Computed values

LiCoRuF6 (P-31c) by r²SCAN+U shifted to the HSE06 gap => calculated onset–gap separation (E_onset − E_gap) 0.17 eV, E_onset (direct absorption, α = 10/μm) 4.32 eV, linear absorption coefficient (direct transitions, 589 nm) 0.00 per μm, ideal PCE at 0.5 μm absorber thickness (direct transitions only) 2.2 %
Ca₃PbH₂ (Cmcm, No. 63) by r²SCAN shifted to the HSE06 gap => calculated onset–gap separation (E_onset − E_gap) 0.69 eV, E_onset (direct absorption, α = 10/μm) 1.47 eV, linear absorption coefficient (direct transitions, 589 nm) 66 per μm, ideal PCE at 0.5 μm absorber thickness (direct transitions only) 9.1 %
CsAgAu₂Se₂ (C2/m, No. 12) by r²SCAN+rVV10 shifted to the HSE06 gap => calculated onset–gap separation (E_onset − E_gap) 0.39 eV, E_onset (direct absorption, α = 10/μm) 3.13 eV, linear absorption coefficient (direct transitions, 589 nm) 0.00 per μm, ideal PCE at 0.5 μm absorber thickness (direct transitions only) 9.6 %
Cu₂Al₂Te₃Se (C2, No. 5) by r²SCAN+rVV10 shifted to the HSE06 gap => calculated onset–gap separation (E_onset − E_gap) 0.15 eV, E_onset (direct absorption, α = 10/μm) 3.03 eV, linear absorption coefficient (direct transitions, 589 nm) 0.34 per μm, ideal PCE at 0.5 μm absorber thickness (direct transitions only) 17.0 %
C₁₁H₁₅ClN₄O₂ (P1̄, No. 2) by r²SCAN+rVV10 shifted to the HSE06 gap => calculated onset–gap separation (E_onset − E_gap) 0.01 eV, E_onset (direct absorption, α = 10/μm) 3.17 eV, linear absorption coefficient (direct transitions, 589 nm) 0.00 per μm, ideal PCE at 0.5 μm absorber thickness (direct transitions only) 3.2 %
TlIn₂GaSe₄ (I222, No. 23) by r²SCAN shifted to the HSE06 gap + SOC => calculated onset–gap separation (E_onset − E_gap) 1.24 eV, E_onset (direct absorption, α = 10/μm) 2.35 eV, linear absorption coefficient (direct transitions, 589 nm) 5.9 per μm, ideal PCE at 0.5 μm absorber thickness (direct transitions only) 6.6 %
LiLaTe₂ (Pmmn, No. 59) by r²SCAN+rVV10 shifted to the HSE06 gap => calculated onset–gap separation (E_onset − E_gap) 0.33 eV, E_onset (direct absorption, α = 10/μm) 2.71 eV, linear absorption coefficient (direct transitions, 589 nm) 3.8 per μm, ideal PCE at 0.5 μm absorber thickness (direct transitions only) 23.1 %
C₃₈H₃₄N₆ (P1̄, No. 2) by r²SCAN+rVV10 shifted to the HSE06 gap => calculated onset–gap separation (E_onset − E_gap) 0.02 eV, E_onset (direct absorption, α = 10/μm) 2.04 eV, ideal PCE at 0.5 μm absorber thickness (direct transitions only) 20.6 %
Sr₂PAt (R3̄m, No. 166) by r²SCAN+rVV10 shifted to the HSE06 gap => calculated onset–gap separation (E_onset − E_gap) 0.10 eV, E_onset (direct absorption, α = 10/μm) 2.81 eV, linear absorption coefficient (direct transitions, 589 nm) 0.00 per μm, ideal PCE at 0.5 μm absorber thickness (direct transitions only) 12.7 %
LiMnIn₂Cl₅ (Cmc2₁, No. 36) by r²SCAN+U+rVV10 shifted to the HSE06 gap => calculated onset–gap separation (E_onset − E_gap) 0.05 eV, E_onset (direct absorption, α = 10/μm) 4.00 eV, linear absorption coefficient (direct transitions, 589 nm) 0.00 per μm, ideal PCE at 0.5 μm absorber thickness (direct transitions only) 10.6 %
LiAc2IrO6 (R-3) by r²SCAN shifted to the HSE06 gap => calculated onset–gap separation (E_onset − E_gap) 0.07 eV, E_onset (direct absorption, α = 10/μm) 1.36 eV, linear absorption coefficient (direct transitions, 589 nm) 28 per μm, ideal PCE at 0.5 μm absorber thickness (direct transitions only) 24.1 %
Y₇RhBr₁₂ (R3̄, No. 148) by r²SCAN+rVV10 shifted to the HSE06 gap => calculated onset–gap separation (E_onset − E_gap) 0.01 eV, E_onset (direct absorption, α = 10/μm) 0.72 eV, linear absorption coefficient (direct transitions, 589 nm) 15 per μm, ideal PCE at 0.5 μm absorber thickness (direct transitions only) 13.6 %